With optB86b-vdW, we obtain for orthorhombic Nb2GeS (Imm2) (remark: doubtful) a near-Fermi-level density of states (DOS, window half-width ≈ 0.2 eV) of 0.195 states/eV per atom.
Calculations on CuPt-ordered In2AsSb (R3m) with PBEsol yield a near-Fermi-level density of states (DOS, window half-width ≈ 0.2 eV) of 0.041 states/eV per atom.